Calculations on a Ga atom (bonded to 4 O and 1 H; to 4 O without the defect; 2.14 Å from the defect) at interstitial H (charge -1; as H on metal; nearest metals Zn at 1.6 Å, Ga at 2.1 Å, Ga at 2.4 Å, Zn at 3.0 Å and Zn at 3.1 Å) in Ga-Zn-O in the amorphous phase (Ga:Zn at. ratio 1:1) with r2SCAN meta-GGA (remark: such values missed their lab check; a learned potential made the glass; usually not the lowest form at this charge) yield a quadrupole coupling C_Q of ⁷¹Ga of -20.3 MHz and a field-gradient asymmetry η of 0.49. Calculations on a Ga atom (bonded to 5 O at 1.83 to 2.20 Å) in amorphous phase of In-Ga-Zn-O with 2:3:1 cation stoichiometry (defect-free, quenched sample 8) with r2SCAN with semicore states (remark: such values missed their lab check; a learned potential made the glass; the sign means little, as η is near 1) yield a quadrupole coupling C_Q of ⁷¹Ga of -14.3 MHz. With LAK on r2SCAN geometries, we obtain for a Ga atom (bonded to 4 O; 2.89 Å from the defect) at an O vacancy (charge 0; the missing O was bonded to 2 In and 1 Ga; nearest metals In at 1.3 Å, In at 1.8 Å, Ga at 2.9 Å, Zn at 3.3 Å and Zn at 3.5 Å) in amorphous phase of In-Ga-Zn-O with 1:3:2 cation stoichiometry (remark: such values missed their lab check; a learned potential made the glass) a quadrupole coupling C_Q of ⁷¹Ga of 26.2 MHz. With r2SCAN meta-GGA, we obtain for a Ga atom (with a share of the trapped electrons; neighbours O at 1.93, 1.97, 2.05 and 2.09 Å; nearest metal Ga at 2.54 Å; 1.73 Å from the defect) at an O vacancy (charge 0; the missing O was bonded to 2 Ga; nearest metals Ga at 1.7 Å, Ga at 1.7 Å, Zn at 2.7 Å, Ga at 2.9 Å and Zn at 3.1 Å) in amorphous In-Ga-Zn oxide (In:Ga:Zn = 1:4:1) (remark: such values missed their lab check; a learned potential made the glass) a quadrupole coupling C_Q of ⁷¹Ga of -18.9 MHz and a field-gradient asymmetry η of 0.15. Calculations on a Ga atom (bonded to 5 O at 1.84 to 2.00 Å) in amorphous phase of In-Ga-Zn-O with 3:2:1 cation stoichiometry (defect-free, quenched sample 6) with LAK on r2SCAN geometries (remark: such values missed their lab check; a learned potential made the glass) yield a quadrupole coupling C_Q of ⁷¹Ga of -15.7 MHz. With LAK on r2SCAN geometries, we obtain for a Ga atom (bonded to 5 O; 3.94 Å from the defect) at an O vacancy holding one H (charge +1; as H on metal; the missing O was bonded to 2 In and 1 Ga; nearest metals Ga at 1.7 Å, In at 2.4 Å, In at 2.6 Å, In at 3.3 Å and In at 3.6 Å) in amorphous In-Ga-Zn oxide (In:Ga:Zn = 4:1:1) (remark: such values missed their lab check; a learned potential made the glass) a quadrupole coupling C_Q of ⁷¹Ga of -11.2 MHz. With LAK on r2SCAN geometries, we obtain for a Ga atom (neighbours O at 1.82, 1.86 and 1.93 Å; H at 1.56 Å; nearest metal Zn at 2.84 Å; 1.56 Å from the defect) at an O vacancy holding one H (charge -1; as H on metal; the missing O was bonded to 1 In, 1 Ga and 1 Zn; nearest metals Ga at 1.8 Å, Zn at 2.5 Å, In at 2.6 Å, Zn at 3.0 Å and In at 3.5 Å) in amorphous In-Ga-Zn oxide (In:Ga:Zn = 4:2:3) (remark: such values missed their lab check; a learned potential made the glass; it may ionize in a larger cell; metals trap two of the electrons, and in HSE06 such forms are almost never as stable as charge +1; the sign means little, as η is near 1) a quadrupole coupling C_Q of ⁷¹Ga of 27.3 MHz and a field-gradient asymmetry η of 0.90. Calculations on a Ga atom (bonded to 5 O; to 4 O without the defect; 3.46 Å from the defect) at an O vacancy holding one H (charge -1; as H on metal; the missing O was bonded to 4 Zn; nearest metals Zn at 1.8 Å, Zn at 1.9 Å, Zn at 2.1 Å, Zn at 2.1 Å and Ga at 3.5 Å) in amorphous In-Ga-Zn oxide (In:Ga:Zn = 5:1:6) with r2SCAN meta-GGA (remark: such values missed their lab check; a learned potential made the glass; it may ionize in a larger cell; metals trap two of the electrons, and in HSE06 such forms are almost never as stable as charge +1) yield a quadrupole coupling C_Q of ⁷¹Ga of -11.5 MHz and a field-gradient asymmetry η of 0.56. Calculations on a Ga atom (bonded to 4 O; 3.51 Å from the defect) at an O vacancy (charge +2; the missing O was bonded to 2 Ga and 1 Zn; nearest metals Zn at 1.9 Å, Ga at 1.9 Å, Ga at 3.0 Å, Zn at 3.3 Å and Ga at 3.5 Å) in Ga-Zn-O in the amorphous phase (Ga:Zn at. ratio 2:1) with LAK on r2SCAN geometries (remark: such values missed their lab check; a learned potential made the glass; the sign means little, as η is near 1) yield a quadrupole coupling C_Q of ⁷¹Ga of 16.6 MHz. With LAK on r2SCAN geometries, we obtain for a Ga atom (bonded to 4 O; 3.98 Å from the defect) at an O vacancy (charge +2; the missing O was bonded to 2 Ga and 2 Zn; nearest metals Zn at 2.1 Å, Ga at 2.5 Å, Zn at 2.5 Å, Ga at 3.3 Å and Ga at 3.3 Å) in amorphous phase of In-Ga-Zn-O with 1:3:6 cation stoichiometry (remark: such values missed their lab check; a learned potential made the glass; includes a lasting rearrangement of the glass) a quadrupole coupling C_Q of ⁷¹Ga of 16.7 MHz. Calculations on a Ga atom (bonded to 4 O; 3.11 Å from the defect) at interstitial H (charge -1; as H on metal; nearest metals Ga at 1.6 Å, Ga at 1.7 Å, Ga at 2.8 Å, Ga at 3.0 Å and Ga at 3.1 Å) in Ga-Zn-O in the amorphous phase (Ga:Zn at. ratio 5:1) with HSE06 on r2SCAN geometries (remark: such values missed their lab check; a learned potential made the glass; usually not the lowest form at this charge) yield a quadrupole coupling C_Q of ⁷¹Ga of 23.1 MHz. With LAK on r2SCAN geometries, we obtain for a Ga atom (bonded to 5 O; 3.86 Å from the defect) at interstitial H (charge -1; as H on metal; nearest metals In at 1.8 Å, In at 2.1 Å, Ga at 2.7 Å, In at 3.2 Å and Ga at 3.4 Å) in In-Ga-O in the amorphous phase (In:Ga at. ratio 1:1) (remark: such values missed their lab check; a learned potential made the glass; usually not the lowest form at this charge; includes a lasting rearrangement of the glass) a quadrupole coupling C_Q of ⁷¹Ga of 19.0 MHz. With LAK on r2SCAN geometries, we obtain for a Ga atom (bonded to 4 O; 2.39 Å from the defect) at interstitial H (charge +1; as a hydroxyl; nearest metals Ga at 2.4 Å, Ga at 2.6 Å, Ga at 2.9 Å, Ga at 2.9 Å and In at 3.1 Å) in In-Ga-O in the amorphous phase (In:Ga at. ratio 1:5) (remark: such values missed their lab check; a learned potential made the glass; includes a lasting rearrangement of the glass) a quadrupole coupling C_Q of ⁷¹Ga of -15.9 MHz. Calculations on a Ga atom (bonded to 4 O at 1.84 to 1.89 Å) in Ga-Zn-O in the amorphous phase (Ga:Zn at. ratio 1:2) (defect-free, quenched sample 4) with r2SCAN with semicore states (remark: such values missed their lab check; a learned potential made the glass; the sign means little, as η is near 1) yield a quadrupole coupling C_Q of ⁷¹Ga of -13.6 MHz. With LAK on r2SCAN geometries, we obtain for a Ga atom (bonded to 4 O; 2.77 Å from the defect) at interstitial H (charge -1; as H on metal; nearest metals In at 1.9 Å, In at 2.2 Å, Ga at 2.8 Å, Zn at 2.9 Å and In at 2.9 Å) in amorphous phase of In-Ga-Zn-O with 3:1:1 cation stoichiometry (remark: such values missed their lab check; a learned potential made the glass; usually not the lowest form at this charge; the sign means little, as η is near 1) a quadrupole coupling C_Q of ⁷¹Ga of -17.0 MHz. Calculations on a Ga atom (neighbours O at 1.79, 1.84 and 1.91 Å; H at 1.61 Å; nearest metal Ga at 2.82 Å; 1.61 Å from the defect) at an O vacancy holding one H (charge +1; as H on metal; the missing O was bonded to 1 In and 2 Ga; nearest metals Ga at 1.9 Å, In at 2.1 Å, Ga at 2.4 Å, Zn at 2.8 Å and In at 3.6 Å) in amorphous In-Ga-Zn oxide (In:Ga:Zn = 1:2:1) with HSE06 on r2SCAN geometries (remark: such values missed their lab check; a learned potential made the glass) yield a quadrupole coupling C_Q of ⁷¹Ga of 20.4 MHz and a field-gradient asymmetry η of 0.82.